Simulation summary

crystal & case & method & remark & result \\
\hline
pristine Ag(111) & ordered monolayer of the carboxylic acid C13H23F3O2 (R-COOH → RCOO* + ½ H2, R = 12,12,12-trifluorododecyl), grafting density 3.47 molecules/nm², 1 per simulation cell & BEEF-vdW on rev-vdW-DF2 geometries & this kind of calculation missed its lab check; such changes were mostly too negative & change in work function on coating 0.63 eV \\
non-crystalline In–Ga–Zn oxide with [In]:[Ga]:[Zn] = 4:1:1 & In atom (with a share of the trapped electrons; neighbours O at 2.14, 2.15, 2.19 and 2.23 Å; nearest metal In at 2.87 Å; 2.23 Å from the defect) at an O vacancy (charge 0; the missing O was bonded to 3 In and 1 Zn; nearest metals In at 1.9 Å, In at 2.2 Å, Zn at 2.5 Å, In at 2.6 Å and Ga at 3.2 Å) & r2SCAN & not checked against measurements; a learned potential made the glass; with the core hole its sign may differ & initial-state In 1s binding-energy shift (relative to its element's mean in the defect-free film) 0.19 eV; initial-state In 1s binding-energy shift (relative to the same atom without the defect) -0.06 eV \\
RhCl(PF3)2 adsorbed on Rh(100) & - & RPBE//rev-vdW-DF2 & the same calculation in rev-vdW-DF2 missed its lab check on binding energies; a bond is so stretched that an adsorbate may be little more than its pieces; some starts fell apart, so it may be short-lived & harmonic free energy of adsorption at 10 Pa (200 °C) -0.75 eV; harmonic free energy of adsorption at 10 Pa (300 °C) -0.48 eV; harmonic free energy of adsorption at 10 Pa (400 °C) -0.21 eV \\
bare RuAl(110) & ordered monolayer of the alcohol C18H38O (R-OH → RO* + ½ H2, R = octadecyl), 3.19 molecules per nm², 2 per cell & rev-vdW-DF2 & this kind of calculation missed its lab check; r2SCAN+rVV10's magnetism here may be an artefact & monolayer thickness (from the uncoated surface's top atom to the molecules', not counting H) 14.6 Å \\
Ti on W's site in amorphous W4N & mean over sites & r2SCAN & not checked against measurements; a learned potential made the glass; only 2 sites gave a value; sites were chosen for an easy hop of the host's atom & binding energy to a neighbouring W vacancy (positive if they attract) 0.11 eV \\
self-supporting (101)-cut sheet of tetragonal anatase (I41/amd) TiO$_2$ made up of 6 layers of cations & 2×1, no adsorbates, 1 Sr_Ti + 1 V_O / 39 Å², dopants in the outermost cation layer & r2SCAN+rVV10 & not checked against measurements; includes a lasting rearrangement of the host & solution energy (taking up rock-salt SrO and giving off rutile TiO2) -0.076 eV per Sr; change on doping in the vacuum-level step (face near the dopants minus far face) -2.02 eV \\
an extra Zn atom in amorphous SiOCN with 11% H & charge +1, mean over cells' lowest sites & r2SCAN & this method missed its lab check; the glass is a bond-switching model & distance from Zn to its nearest atom 2.04 Å \\
an adatom of Cr on free-standing monolayer InSe & - & rev-vdW-DF2 & not checked against measurements & binding energy of the free neutral atom to the sheet (positive if bound) 1.67 eV \\
m-zirconia & Ni$_{Zr}$, net spin moment: 2 μB for charge +2, 1 μB for charge +1, metastable defect configuration for charge +2 & DD-r2SCAN + one-dimensional multiphonon theory with HSE06 coupling & the same atoms are lower as another defect; the host also self-traps holes; from an extrapolated curve; such values missed their lab check badly, and real capture can be far faster & direct multiphonon capture cross-section at 300 K (hole capture at charge +1) 1.7e-16 cm² \\
the reaction HCl* → Cl* + H* on Ru/Si-terminated CsCl-type RuSi(110) precovered with 3.1 Cl per nm² & 0.97 nm² cell & harmonic transition-state theory on RPBE//rev-vdW-DF2 & an adsorbed state may be short-lived; the reactant is unbound in this method, so this means little & log10 of the forward rate constant in s⁻¹ (200 °C) 12.4; log10 of the forward rate constant in s⁻¹ (300 °C) 12.3; log10 of the forward rate constant in s⁻¹ (400 °C) 12.3 \\
one zinc atom adsorbed on the bare (001) face of β-phase Mo$_2$N & - & transition-state theory on RPBE with rev-vdW-DF2's prefactor & the same calculation in r2SCAN+rVV10 missed its lab check on barriers & rate per path of hopping in the second easiest direction (25 °C) 160000 s⁻¹; rate per path of hopping in the second easiest direction (100 °C) 6.8e+06 s⁻¹; rate per path of hopping in the second easiest direction (250 °C) 4.8e+08 s⁻¹; rate per path of hopping in the second easiest direction (400 °C) 5.1e+09 s⁻¹ \\
the aqueous oxidation of the Si-H bond of SiH-H on an edge of a ten-atom cage cut from silicon and capped with H, as on a (100) face (a cluster model of silicon) by H2O2 with NH3 & 3 further explicit waters, etchant at 1 mol/L, its parts already together, multistep oxidation & LC-ωPBE-D3(BJ)/SMD//B3LYP-D4 & this method missed its lab check & Gibbs energy barrier at 25 °C (largest rise from the reactants or any minimum reached first) 131.4 kJ/mol; log10 of the Eyring rate per bond in s⁻¹ (25 °C, 1 mol/L of preassociated etchant) -10.2 \\